Calculated properties

- wurtzite AlN, Zn substitutional on Al adjacent to a missing Al atom (ZnAl–VAl), charge 0, spin 1, about Cs symmetry, nucleus: Al with 4 N at 1.87 to 1.88 Å, 3.82 Å from the atom with the most spin, mean of 2 alike: r²SCAN on HSE06 geometries (remark: the ground state is unsure; may be spin-contaminated; the isotropic part lacks core polarization) ²⁷Al isotropic hyperfine coupling constant -14.5 MHz, b(²⁷Al) = (A∥ − A_iso)/2 0.52 MHz
- α-Al₂O₃, La substitutional on Al adjacent to a Zr substitutional on Al (LaAl–ZrAl), charge 0, spin 1/2, about C3 symmetry, nucleus: Al with 6 O at 1.84 to 2.01 Å, 3.56 Å from the atom with the most spin, mean of 3 alike: DFT-HSE06 (remark: the isotropic part lacks core polarization) ²⁷Al isotropic hyperfine coupling constant 3.51 MHz, b(²⁷Al) = (A∥ − A_iso)/2 0.55 MHz